Simulation summary

| Formula | Symmetry | System | Method | Density of states within about 0.2 eV of the Fermi level [states/eV per atom] |
|---|---|---|---|---|
| tungsten dioxide | Fm-3m | (110)-oriented surface, 13.8 Å thick film | vdW-DF3-opt2 | 0.690 |
| nickel selenide | P6_3/m | (0001)-oriented surface, 7.5 Å thick film | r²SCAN | 0.757 |